rVV10 run on RuMnO4 (Cmmm) (remark: doubtful: it includes the strain energy of another functional's geometry) finished: ΔH_f = -1.56 eV/atom